Calculated properties

| crystal | symmetry | case | functional | remark | result | measured |
|---|---|---|---|---|---|---|
| Li4CoCuIn2 | R3m | +1.5% biaxial strain in the (11-20) plane | MACE-MPA-0 (machine-learned potential) | - | elastic strain energy 2.214 meV atom⁻¹; mean in-plane normal stress in the tension-positive convention 1.463 GPa | - |
| MgZnO2 | R3m | at 6 GPa | PBE | - | relative volume change -4.367 % | - |
| SnGeS4 | Cmmm | - | PBE | - | E_form -0.09 eV atom⁻¹ | - |
| BiSb3Te6 | - | two-dimensional (2D) nanosheet | HSE06 | - | EA 4.16 eV | - |
| HfTiPb2O6 | P4/mmm, tetragonal | at a pressure of 4 GPa | r²SCAN | - | atomic volume 12.9 Å^3/atom | - |
| Sn4RuMn3 | R3, rhombohedral | at a pressure of 4 GPa | optB86b-vdW | - | net magnetic moment μ 0.93 μB/atom | - |
| In5CuS4Se4 | Cmm2, orthorhombic | under uniaxial strain of -1.5% in the [010] direction | PET-OMat-S+D3(BJ) (machine-learned potential) | - | atomic volume 25.6 Å^3/atom | - |
| B11 AgZr | - | - | LDA | - | elastic Debye temperature θ_D 322.7 K | - |
| SnPbLa2S6 | P2_1/c, monoclinic | under uniaxial strain of -3.6% in the [100] direction | PET-OMat-S (machine-learned potential) | - | elastic strain energy 4.919 meV atom⁻¹; uniaxial stress (+ tensile, − compressive) -1.657 GPa | - |
| ordered Zr0.5Ti0.5Si2 | Amm2, orthorhombic | - | MACE-MPA-0 (machine-learned potential) | - | atomic volume 15.5 Å^3/atom | - |
| ScInB2O6 | R-3 | +2.4% uniaxial strain along [1-100] | PBEsol | - | avg. transverse strain ε_T -0.835 % | - |
| delta-molybdenum mononitride | P6_3mc, hexagonal | (0001) in-plane biaxial strain of -0.5% | revPBE | - | near-Fermi-level density of states (DOS, window half-width ≈ 0.4 eV) 0.409 states/eV per atom | - |
| VTaGe2 | R-3m | - | MACE-MPA-0 (machine-learned potential) | - | E_form 0.05 eV atom⁻¹ | - |
| Ga4TeSeS2 | P3m1, trigonal | - | LAK | - | hole effective mass (harmonic mean over directions) 0.273 m0 | - |
| GeBi4Te7 | P-3m1, trigonal | (0001) in-plane biaxial strain of +3% | HSE03 | doubtful: the step to a band edge, which was taken from another method's bands, may not hold here | calculated E_gap 0.46 eV | unstrained GeBi4Te7 (P-3m1): band gap 0.21 eV (electrical resistivity) |
| AlB5As6 | Amm2 | at 2 GPa | GFN1-xTB (tight binding) | - | atomic volume 16.4 Å^3/atom | - |
| Si2CGe | P3m1, trigonal | - | LDA | - | near-Fermi-level density of states (DOS, window half-width ≈ 0.2 eV) 0.186 states/eV per atom | - |
| BeGeBi2 | P3m1, trigonal | - | PET-OMAD-S (machine-learned potential) | - | elastic stiffness constant C44 17.33 GPa; Poisson's ratio (Hill) 0.297; longitudinal sound velocity v_l (polycrystalline) 3.133 km s⁻¹; transverse wave speed c_T in a polycrystalline solid 1.683 km s⁻¹; elastic Debye temperature θ_D 185.0 K | - |
| InBGaAl2As5 | R3m, rhombohedral | - | PBEsol | - | cell length a 3.940 Å; lattice parameter c 48.99 Å; density 4.718 g/cc; average nearest-neighbor distance ⟨d_NN⟩ 2.363 Å | - |
| Ba3SeTe2 | P3m1, trigonal | P3m1 chemical order, 31% hetero-pairs | GLLB-SC | - | average electron effective mass 0.54 m0 | - |
| ordered Hf0.5Ti0.5Ge | Pmma, orthorhombic | (001) in-plane biaxial strain of +2.4% | PBEsol | doubtful | elastic strain energy 12.56 meV atom⁻¹ | - |
| SnGeSSe | - | two-dimensional (2D) nanosheet, in-plane ε_xx = ε_yy = +4% | LDA | doubtful | valence band maximum below the vacuum level 5.32 eV | - |
| TiFe2SrO6 | P4/mmm, tetragonal | - | rigid-ion Morse (force field) | without LO-TO splitting | maximum zone-center phonon frequency (no LO-TO splitting) 854 cm-1 | - |
| Ga2PCl | R3m, rhombohedral | - | PET-MAD-S 1.6 (machine-learned potential) | doubtful: it includes the strain energy of another functional's geometry | E_form -0.40 eV atom⁻¹ | - |
| Al2CuAgNi2 | Amm2, orthorhombic | - | AM05 | - | atomic volume 14.9 Å^3/atom | - |
| SnSi11 | P3m1, trigonal | (0001) in-plane biaxial strain of -1.5% | r²SCAN | - | near-Fermi-level density of states (DOS, window half-width ≈ 0.4 eV) 0.065 states/eV per atom; elastic strain energy 6.703 meV atom⁻¹; mean in-plane normal stress in the tension-positive convention -3.459 GPa | - |
| BaCa3S | Pm-3m, cubic | - | PBE | - | atomic volume 39.1 Å^3/atom | - |
| CoPtGeSi | Pmn2_1, orthorhombic | - | MACE-MPA-0 (machine-learned potential) | - | atomic volume 14.3 Å^3/atom | - |
| SnVS3Se | P3m1, trigonal | +1.2% [11-20]/[1-100] shear strain | r²SCAN | - | near-Fermi-level density of states (DOS, window half-width ≈ 0.2 eV) 0.231 states/eV per atom; spin polarisation near the Fermi level 85.52 %; largest atomic spin magnetic moment 1.341 Bohr magnetons | - |
| InVO3 | R3c, rhombohedral | - | CHGNet 0.3.0 (machine-learned potential) | - | minimum optical phonon frequency ω_min at the Γ point (imaginary modes negative) 43.53 cm-1 | - |
| OsMn2TbB4 | Cmcm, orthorhombic | - | PBE | - | cell length a 3.031 Å; b lattice parameter 11.38 Å; lattice parameter c 9.664 Å | - |
| KScSTe | R3m | +1.5% uniaxial strain along [11-20] | PBE | - | elastic strain energy 1.113 meV atom⁻¹; uniaxial stress (+ tensile, − compressive) 0.888 GPa | - |